Simulation summary

formula & symmetry & method & formation energy [eV atom⁻¹] \\
\hline
orthorhombic AuIrTi & Cmcm & r²SCAN & -0.59 \\